First-principles data

Within r²SCAN, an Ir atom occupying a Pt lattice site (site 2 of 3) in Fe₂Pt₅Ni₃ [P4/mmm] (4% Ir) is found to have an a-axis lattice constant of 2.712 Å, a unit-cell parameter c of 18.25 Å, an average nearest-neighbor distance at the 12-coordinate dopant site of 2.623 Å and a change in cell volume per atom of -0.154 %.

Within r²SCAN, an Au atom occupying a Zn lattice site (site 2 of 3) in Sr₂Zn₄In₃Ge [C222] (1 in 12) is found to have an a-axis lattice constant of 6.346 Å, a b-axis lattice constant of 6.460 Å, a unit-cell parameter c of 11.33 Å, an average nearest-neighbor distance at the 4-coordinate dopant site of 2.747 Å and a change in cell volume per atom of 0.453 %.

A Sb atom occupying a Sn lattice site (3-fold site) in ordered Sn₀.₅Ge₀.₅S₀.₂₅Te₀.₇₅ [R3m] (1 in 8) was studied in MS0 (remark: doubtful: it includes the strain energy of another functional's geometry), where its ΔE_sub equals 1.1 eV.

An Ag atom occupying a Bi lattice site in Bi₂S₃O₁₂ [C2/c] (1 in 4) was studied in HSE, where its ΔE_sub equals 5.5 eV.